Simulation summary

GAM run on Ga2LaRh3 (space group P6/mmm), Ba_La, 1 in 6 finished: D(E) averaged from about 0.4 eV below to about 0.4 eV above E_F = 0.571 states/eV per atom
HSE06 hybrid DFT run on CoRh7 (space group Fm-3m), Ni_Co, 1 in 4 (remark: not the ground state; doubtful: the cell isn't fully relaxed) finished: ΔE_sub = 0.58 eV
r2SCAN meta-GGA run on As4Ca3P2Sr3 (space group P-62m) finished: volume = 27.9 Å³ per atom
r2SCAN meta-GGA run on AlNi7 (space group Fm-3m) finished: D(E) averaged from about 0.4 eV below to about 0.4 eV above E_F = 0.970 states/eV per atom, spin polarization near the Fermi level = -61.35 %, maximum spin magnetic moment on a single atom = 0.824 μB
DFT-LDA run on Hf4NbC4 (space group I4/m) finished: D(E) averaged from about 0.4 eV below to about 0.4 eV above E_F = 0.393 states/eV per atom
HLE16 run on Ga4Al2BP7 (space group R3m) finished: calculated largest energy gap near the Fermi level = 1.084 eV, calculated E_gap (HOMO-LUMO) = 1.084 eV
DFT-LDA run on (010)-oriented CuScSrTe3 surface (space group P2_1/m), 6.3 Å film (remark: doubtful: it includes the strain energy of another functional's geometry) finished: surface energy per unit area = 0.74 J/m^2
r²SCAN+D4 run on (001)-oriented orthorhombic inverse perovskite OSiSr3 surface, 14.1 Å film finished: IP = 1.78 eV